DFT results

Compound	Space group	Theory	Volume [Å³ per atom]
Pb5Sn3	R3m, No. 160	SevenNet-l3i5 (machine-learned potential)	42.2
Cd2HgMgSSe3	Pm, No. 6	DFT (LDA)	26.2